Ba₃Np₂PuO₉ (C2/m) | r2SCAN | net spin moment: 0.00 Bohr magnetons per atom
NaCa₃RuO₆ (R3̄c) | r2SCAN | Néel transition temperature: 79 K | mean-field critical temperature: 104 K | Curie-Weiss temperature θCW: -114 K | energy span of the magnon dispersion: 19 meV | largest spin-wave velocity: 9.6 km s⁻¹
YScMg₆ (P4/mmm) | r2SCAN | density of states at the Fermi level: 0.82 per eV per atom
Tl₃ThF₇ (Cmcm) | r2SCAN shifted to the HSE06 gap | long-wavelength refractive index: 1.88 | high-frequency dielectric constant ε∞: 3.53 | refractive index at 589 nm: 1.93 | Δn (long-wavelength limit): 0.037 | birefringence at 589 nm: 0.050 | Abbe no.: 24